crystal  symmetry  experimental value  method  remark  E_form [eV/atom]
monoclinic Al2BNP2  Cm, #8  -  rev-vdW-DF2  doubtful: it includes the strain energy of another functional's geometry  -0.65
monoclinic AsBiTe3  P21/m, #11  -  DFT-PBEsol  -  -0.07
BaPdAlIn  R3m  -  DFT-HSE06  -  -0.62
tetragonal InPt2Sc3  P4/mmm, #123  -  r2SCAN+SOC  -  -1.05
rhombohedral Cu2LaSi  R-3m, #166  -  DFT-HSE06  -  -0.42
tetragonal IrPt10Rh  I4/mmm, #139  -  DFT-HSE06  -  0.01
AlB2-type HfB2  P6/mmm  formation enthalpy = -336.6 kJ/mol (hexagonal, 298 K)  PET-OMAD-S (machine-learned potential)  -  -1.05
InGaPSb  Pmm2  -  PET-OMAD-S (machine-learned potential)  -  -0.13
orthorhombic La2O4Sr  Cmcm, #63  -  DFT-r2SCAN  -  -3.41
monoclinic CuF6GaNa2  C2/m, #12  -  SevenNet-l3i5 (machine-learned potential)  -  -2.41
tetragonal AgMg4Pd  P4/mmm, #123  -  AM05  -  -0.33
tetragonal Au3HgMg2Y2  I4mm, #107  -  TM  -  -0.56
monoclinic Bi2FLuO4  C2/m, #12  -  DFT-PBEsol  -  -2.16
monoclinic Al4Ge4ScY3  Cm, #8  -  PET-MAD-S 1.6 (machine-learned potential)  -  -0.70
HfSn2O6  Cm  -  r2SCAN+rVV10  doubtful: it includes the strain energy of another functional's geometry  -2.54
cubic H6LuRbRu  F-43m, #216  -  vdW-DF2  -  -0.36
tetragonal CaNiPdSi2  I-4m2, #119  -  MS2  doubtful: it includes the strain energy of another functional's geometry  -0.56
tetragonal HfNbRu3Ta  P4mm, #99  -  DFT-PBEsol  -  -0.40
Ag2HgSnS2Te2  Fmm2  -  DFT-r2SCAN  -  -0.22
orthorhombic HfSi2W  Imm2, #44  -  r2SCAN+D3(BJ)-ATM+SOC  -  -0.19
monoclinic F6MgTi  C2/m, #12  -  WC  -  -3.47
tetragonal CdSSeZn  P-4m2, #115  -  DFT-r2SCAN  -  -0.84
ZnAlPSe  R3m  -  DFT-HSE06  -  -0.79
VTaAl6  P4/mmm  -  DFT-PBEsol  -  -0.30